With r2SCAN meta-GGA, we obtain for C16 Zr<sub>2</sub>Fe (shear strain of +2.25% between the [001] and [110] directions) a mean distance to the nearest neighbour of 2.679 Å, a shortest distance from Fe to its first shell of neighbours of 2.671 Å and a longest distance from Fe to its first shell of neighbours of 2.875 Å.